DFT results

At the HSE06 hybrid DFT level, aluminum replacing gallium complexed with a native oxygen interstitial (Al_Ga–O_i) in InGaZnO4 (space group #10) (with its cations ordered, net spin 1 μB at charge -1 and 0 μB at charge -2, in a metastable form at charge -2) (remark: one charge is never the lowest (negative U); the pair isn't bound at some charges; such energies were too low in their lab check) shows a vertical photoionization energy (electron release from charge -2) of 1.95 eV and a vertical emission energy if radiative (hole capture at charge -2) of 1.07 eV.
According to ωB97X-D3(BJ), gaseous triplet CuH(hfac)(NH2) (hfac: hexafluoroacetylacetonate) (remark: a species has a lower, rearranged form; a species is a high-lying triplet, not what would really form) has a dipole moment of 5.14 D.
At the RPBE//rev-vdW-DF2 level, CH4/Rh(100) (remark: the same calculation in rev-vdW-DF2 missed its lab check) shows an adsorption energy (negative if bound) of 0.13 eV.
At the r2SCAN meta-GGA level, aluminum replacing silicon complexed with carbon replacing silicon (AlSi–CSi) in β-Si3N4 (space group #176) (net spin 1 μB at charge 0 and 0 μB at charge -1, in a metastable form at charge -1) (remark: such values missed their lab check) shows a relaxation energy (charge 0, from the geometry of charge -1) of 0.74 eV, a Huang Rhys factor (charge 0, from the geometry of charge -1) of 11, an effective phonon energy (charge 0, along the 0/-1 configuration coordinate) of 56 meV, a relaxation energy (charge -1, from the geometry of charge 0) of 0.89 eV, a Huang Rhys factor (charge -1, from the geometry of charge 0) of 13 and an effective phonon energy (charge -1, along the 0/-1 configuration coordinate) of 61 meV.
According to PBEsol ΔSCF on r2SCAN+rVV10 geometries, an O atom (bonded to C, and to Ta of the surface; one of 4 alike) of intact adsorbed dicobalt hexacarbonyl tert-butylacetylene on adsorbate-free cubic-phase TaN(100) with structural distortion (coverage 0.65 per nm²) (remark: not checked against measurements; the thin slab distorts; the surface is metastable, as it has a lower form; a lower magnetic state wasn't used; partly dissociated, with a bond stretched by over 18%; the slab is probably too thin, so it may be 0.4 eV off) has a core-level O 1s binding-energy shift (relative to O bonded to C in gaseous CCTBA, after adding the adsorbate-free surface's work function) of -3.97 eV.
At the ωB97M-V/SMD//B3LYP-D4 level, the aqueous Ge–Si oxidation reaction between H2SO5 and the GeH(OH)2–SiH3 molecular cluster model of SiGe (3 further explicit waters, etchant at 1 mol/L, its parts already together, multistep oxidation) (remark: this method missed its lab check; the change with temperature is unreliable; ωB97M-V's barriers for Ge and SiGe are far above those from measured etch rates) shows a Gibbs energy barrier at 80 °C (largest rise from the reactants or any minimum reached first) of 88.6 kJ/mol, a log10 of the Eyring rate per bond in s⁻¹ (80 °C, 1 mol/L of preassociated etchant) of -0.2, a Gibbs energy barrier at 130 °C (largest rise from the reactants or any minimum reached first) of 98.7 kJ/mol and a log10 of the Eyring rate per bond in s⁻¹ (130 °C, 1 mol/L of preassociated etchant) of 0.1.
At the DFT (PBEsol) level, Mo substituting for Ti at the (131) twin boundary in C54 TiSi2 (1.37 solute atoms per nm², with a the shortest axis and c the longest) (remark: not checked against measurements; the solute's site lies off the boundary plane) shows a segregation energy from the same sort of site in bulk TiSi2 (negative if bound) (most stable site) of 0.09 eV.
At the HSE06 on r2SCAN geometries level, an O atom (bonded to 3 Ga; 3.11 Å from the defect) at interstitial H (charge -1; as a hydroxyl; nearest metals Ga at 2.4 Å, Ga at 2.6 Å, Ga at 2.7 Å, Zn at 3.0 Å and Ga at 3.2 Å) in amorphous Ga-Zn oxide (Ga:Zn = 5:1) (remark: such values missed their lab check; a learned potential made the glass; metals trap two of the electrons) shows a quadrupole coupling C_Q of ¹⁷O of 5.16 MHz.